At the HSE06+SOC level, In0.375Ga0.625As0.0625Sb0.9375/In0.375Al0.625As0.5625Sb0.4375 on In0.125Al0.875Sb(001) shows an electron barrier from the first layer into the second of 0.266 eV, a hole barrier from the first layer into the second of 0.438 eV, a theoretical first layer's gap of 0.246 eV and a theoretical second layer's gap of 0.950 eV.
At the r2SCAN+rVV10 level, cubic Au(111) grown on rhombohedral LiNbO3(11-20) shows a shortest distance across of 2.40 Å and an interface dipole of -0.0837 eV.
At the r2SCAN meta-GGA level, MgB2C2 (Cmce) shows an energy given off on taking up solid Mg of 0.00 eV per Mg atom and a mass that the first step takes up as Mg of 0.0 %.
According to r2SCAN+rVV10, In3BrF2 (#224) has a formation energy of -1.35 eV per atom.